First-principles data

Calculations on the (010) face of ordered PdSi0.5Ge0.5 (Pmc21, no. 26) (film thickness 18.5 Å) with DFT-LDA yield a work function Φ of 4.65 eV.
Calculations on the neutral H interstitial in rutile titanium dioxide (P42/mnm, no. 136) (in the titanium-rich limit, using a cell of 24 atoms) with DFT-LDA (remark: doubtful: it includes the strain energy of another functional's geometry) yield a ΔE_f of -0.17 eV.
With GGA-PBEsol, we obtain for vanadium aluminum carbide MAX phase a density of states within about 0.4 eV of the Fermi energy of 0.549 states/eV per atom.
Calculations on ordered Cd0.75Hg0.25Se0.25S0.75 (Pm, no. 6) with PET-MAD-S 1.6+D3(BJ) (machine-learned potential) yield a formation energy per atom of -0.68 eV per atom.